DFT results

| crystal | symmetry | measured | theory | remark | formation energy per atom [eV/atom] |
|---|---|---|---|---|---|
| scandium(III) sulfide | P-3m1 | Sc2S3 (Fddd): formation enthalpy = -1171.5 kJ/mol (298 K) | r2SCAN+rVV10 | - | -2.19 |
| LiMgSeI | R3m | - | PBEsol+D3 | - | -1.30 |
| CdHg2S3 | P3m1 | - | PET-OMAD-S (machine-learned potential) | - | -0.34 |
| CaMg2NP | P4/mmm | - | SCAN+rVV10 | - | -1.01 |
| Ta2NbIr | Ama2 | - | PET-OMAD-S (machine-learned potential) | - | -0.45 |
| Y3CuZrS7 | P63mc | - | HSE06 | - | -1.90 |
| CaAs3 | C2/m | - | HSE06 | - | -0.64 |
| MgRhSi | P-62m | - | TM | doubtful: it includes the strain energy of another functional's geometry | -0.57 |
| Na2Li2TiO4 | C2/m | - | mBEEF | doubtful: it includes the strain energy of another functional's geometry | -2.48 |
| TiPtO4 | I41md | - | HSE06 | doubtful: it includes the strain energy of another functional's geometry | -1.87 |
| CaAg2S2 | I4/mmm | - | r2SCAN | - | -0.86 |
| ordered GaP0.25Sb0.75 | Cmmm | - | PBEsol | - | 0.02 |
| HfAuSn | F-43m | - | PET-OMat-S (machine-learned potential) | - | -0.26 |
| FrTlInCl3 | Cmmm | - | r2SCAN | - | -1.39 |
| ZnCd2Se3 | P3m1 | - | PET-OMat-S+D3(BJ) (machine-learned potential) | - | -0.56 |
| LuWN3 | P21/m | - | MS0 | - | -0.96 |
| Ti2MoAl | Fm-3m | - | PBEsol | - | -0.32 |
| MgPd3Ag2 | P-3m1 | - | r2SCAN | - | -0.32 |
| 3R-molybdenum diselenide | - | MoSe2 (P63/mmc): formation enthalpy = -234.4 kJ/mol (298 K, fluorine combustion calorimetry) | LDA | - | -0.68 |
| InAlSe3 | Cc | - | r2SCAN+SOC | - | -0.85 |
| Ag2Cu3Zn | P4/mmm | - | PET-OMat-S (machine-learned potential) | - | 0.03 |
| In3GaP2Sb2 | Cm | - | r2SCAN | - | -0.26 |
| MgCdGe2P4 | I-4 | - | r2SCAN | - | -0.29 |
| Pt3S2Se4 | P-3m1 | - | optB88-vdW | - | -0.41 |
| Na2GeBrCl3 | Amm2 | - | r2SCAN | - | -1.52 |
| LiLuAg | P-62m | - | PBEsol | - | -0.16 |
| SrScAl2 | Amm2 | - | LDA | - | -0.22 |
| TlCuHfSe3 | Cmcm | - | PET-OMat-S (machine-learned potential) | - | -0.86 |
| Sr2CaZr3N6 | C2/m | - | HSE06 | - | -1.46 |
| W2IrPt | I4/mmm | - | SCAN | doubtful: it includes the strain energy of another functional's geometry | -0.32 |
| ReAlPb | I4mm | - | RPA@r2SCAN | doubtful: it includes the strain energy of another functional's geometry | 0.30 |
| Ba2AlSi3 | Imm2 | - | PBEsol+SOC | doubtful: it includes the strain energy of another functional's geometry | -0.36 |